Calculated properties

Al2Np (Fd-3m), strontium-on-neptunium substitution (Sr_{Np}), 12.5% Sr-doped
functional: HSE06
near-Fermi-level density of states (DOS, window half-width ≈ 0.4 eV): 0.575 states/eV per atom
spin polarization near the Fermi level: 33.99 %
total spin moment per cell: 30.83 μ_B
maximum local spin moment: 3.961 μ_B

ZrMnGe (Pnma)
functional: PBEsol
near-Fermi-level density of states (DOS, window half-width ≈ 0.4 eV): 0.812 states/eV per atom
spin polarization near the Fermi level: 7.61 %
maximum local spin moment: 1.861 μ_B

Al4CoRu3 (P4/mmm)
functional: optB86b-vdW
near-Fermi-level density of states (DOS, window half-width ≈ 0.4 eV): 0.699 states/eV per atom

PtIr5Mo2 (Amm2), titanium-on-molybdenum substitution (Ti_{Mo}) (site 2 of 2), substituted fraction x = 1/8
functional: r2SCAN+SOC
near-Fermi-level density of states (DOS, window half-width ≈ 0.4 eV): 0.671 states/eV per atom

HfScSb (P4/nmm), neutral antimony antisite on the scandium site (Sb_{Sc}), periodic cell with 24 atoms
functional: optB86b-vdW
near-Fermi-level density of states (DOS, window half-width ≈ 0.4 eV): 0.828 states/eV per atom

Sn2In3CoCa3 (P-62m), neutral indium antisite on the calcium site (In_{Ca}), periodic cell with 27 atoms
functional: LDA
near-Fermi-level density of states (DOS, window half-width ≈ 0.4 eV): 0.432 states/eV per atom

Hf2Ge (P-62m), neutral Ge vacancy (site 2 of 2), 27-atom cell
functional: optPBE-vdW
near-Fermi-level density of states (DOS, window half-width ≈ 0.4 eV): 0.656 states/eV per atom

Sc8SiAs3Te4 (R-3m), neutral silicon antisite on the tellurium site (Si_{Te}) (site 2 of 2), periodic cell with 32 atoms
functional: r2SCAN+SOC
near-Fermi-level density of states (DOS, window half-width ≈ 0.4 eV): 0.327 states/eV per atom

Au4GeSb3 (Pm-3m), neutral Au vacancy (next to 6 Sb), 32-atom cell
functional: HSE03
near-Fermi-level density of states (DOS, window half-width ≈ 0.4 eV): 0.402 states/eV per atom

Nb2VMo (F-43m)
functional: PBEsol
near-Fermi-level density of states (DOS, window half-width ≈ 0.4 eV): 1.188 states/eV per atom

triiron aluminide (Fe3Al) (Fm-3m), nickel-on-aluminum substitution (Ni_{Al}), substituted fraction x = 1/8
functional: PBEsol
near-Fermi-level density of states (DOS, window half-width ≈ 0.4 eV): 1.044 states/eV per atom
spin polarization near the Fermi level: -25.33 %
total spin moment per cell: 48.76 μ_B
maximum local spin moment: 2.349 μ_B

AlB2-type zirconium boride (P6/mmm), gold-on-zirconium substitution (Au_{Zr}), substituted fraction x = 1/8
functional: HSE06
near-Fermi-level density of states (DOS, window half-width ≈ 0.4 eV): 0.131 states/eV per atom

SnRh6Mo (P4/mmm), germanium-on-tin substitution (Ge_{Sn}), substituted fraction x = 1/4
functional: HSE06
near-Fermi-level density of states (DOS, window half-width ≈ 0.4 eV): 0.427 states/eV per atom

ZrSi2-type hafnium disilicide, lead-on-silicon substitution (Pb_{Si}) (next to 4 Hf and 4 Si), 5% Pb-doped
functional: HSE06
near-Fermi-level density of states (DOS, window half-width ≈ 0.4 eV): 0.226 states/eV per atom

Sn2In2Ag (I4mm), neutral indium vacancy (V_{In}) (next to 4 Ag, 4 In and 4 Sn), periodic cell with 25 atoms
functional: PBEsol
near-Fermi-level density of states (DOS, window half-width ≈ 0.4 eV): 0.428 states/eV per atom

CuIr4La2Si3 (P-4m2), neutral oxygen interstitial (O_{i}), periodic cell with 30 atoms
functional: r2SCAN+D3(BJ)
near-Fermi-level density of states (DOS, window half-width ≈ 0.4 eV): 0.427 states/eV per atom

A15 PtMo3
functional: r2SCAN+SOC
near-Fermi-level density of states (DOS, window half-width ≈ 0.4 eV): 0.971 states/eV per atom

SnTe2 (I4/mmm)
functional: LDA
near-Fermi-level density of states (DOS, window half-width ≈ 0.4 eV): 0.602 states/eV per atom

Hf4Ir3Cu (I4/mmm)
functional: LDA
near-Fermi-level density of states (DOS, window half-width ≈ 0.4 eV): 0.587 states/eV per atom

GaZnMg14 (P-6m2), neutral zinc antisite on the magnesium site (Zn_{Mg}) (next to 1 Ga, 10 Mg and 1 Zn), periodic cell with 48 atoms
functional: HSE06
near-Fermi-level density of states (DOS, window half-width ≈ 0.4 eV): 0.322 states/eV per atom

B8 aluminium arsenide, sodium-on-aluminum substitution (Na_{Al}), 2.78% Na-doped
functional: r2SCAN
near-Fermi-level density of states (DOS, window half-width ≈ 0.4 eV): 0.245 states/eV per atom

Ti9MnGe7 (P-31m), far pair
functional: r2SCAN
near-Fermi-level density of states (DOS, window half-width ≈ 0.4 eV): 0.600 states/eV per atom
spin polarization near the Fermi level: 3.14 %
maximum local spin moment: 3.363 μ_B
pair interaction energy (negative = attractive): -0.032 eV

WMo3P6As2 (Cm), Ge substituting for P (site 2 of 6), 1 in 18
functional: r2SCAN
near-Fermi-level density of states (DOS, window half-width ≈ 0.4 eV): 0.208 states/eV per atom

SnPt3Sr2 (R-3m)
functional: PBEsol
near-Fermi-level density of states (DOS, window half-width ≈ 0.4 eV): 0.454 states/eV per atom